PET-OMAD-S (machine-learned potential) predicts that CuGe2Ta (#123) has an elastic modulus C44 of 63.07 GPa and a Poisson's ratio (Hill) of 0.392.
DFT (LDA) gives AlGa5N2Sb4 (#156) (remark: doubtful: it includes the strain energy of another functional's geometry) a formation energy per atom of 0.12 eV atom⁻¹.
DFT-r2SCAN gives Be2Hg2STe3 (#25) (under biaxial strain of -3% in the (001) plane, other dimensions fixed) (remark: without LO-TO splitting) a highest optical phonon frequency at Γ of 520 cm^-1.
optB86b-vdW predicts that Co3Ta4 (#191) has a formation energy per atom of -0.20 eV atom⁻¹.
DFT-r2SCAN gives In4AlP5 (I-4m2) an average electron effective mass of 0.12 m_0.
DFT-PBEsol predicts that Au2CaGaGe (#107) (using the CaRh2GaGe cell parameters) has a product of resistivity and electron mean free path along the c direction of 11.16 10⁻¹⁶ Ω m².
DFT-HSE06 predicts that CuSb3Ta2 (#115) (remark: without LO-TO splitting) has a highest optical phonon frequency at Γ of 202 cm^-1.
DFT-r2SCAN predicts that CdPbSe3Sn (#156) (using the PbCdSnS3 cell parameters) has a density of states within about 0.2 eV of the Fermi energy of 0.013 states/eV per atom.